{"compound": "a-InGaZnO4 (cooling rate 3 K/ps)", "system": "O atom (bonded to 1 In, 1 Ga and 1 Zn at 1.80 to 2.10 Å), pristine, quenched model 7", "method": "r²SCAN", "remark": "such values missed their lab check; a learned potential made the glass", "quadrupole coupling C_Q of ¹⁷O [MHz]": 5.62, "field-gradient asymmetry η": 0.58}